{"formula": "monoclinic Fe3Cu2Co2", "sg": "C2/m", "xc": "DFT-PBEsol", "total magnetic moment per atom [μB/atom]": 1.5}
{"formula": "monoclinic MnO4", "sg": "P2/m", "case": "spins alternating (100) planes", "xc": "r2SCAN+D3(BJ)", "total magnetic moment per atom [μB/atom]": 0.0}
{"formula": "orthorhombic VMnCoPt", "sg": "Pmmm", "xc": "mBEEF", "remark": "doubtful", "total magnetic moment per atom [μB/atom]": 0.7}
{"formula": "rhombohedral Co2In3MnS8", "sg": "R-3m", "xc": "DFT-HSE06", "total magnetic moment per atom [μB/atom]": 0.7}